First-principles data

Compound & Symmetry & Case & Functional & Result \\
\hline
orthorhombic InGa$_{2}$AlSb$_{4}$ & Pmm2 & -1% [100] uniaxial strain & r²SCAN & mean atomic volume 30.3 Å³ per atom \\
In2SeS & - & sheet, +4% uniaxial strain in its plane, at right angles to a shortest lattice vector & PBEsol+D3 & electron effective mass 0.19 m_0 \\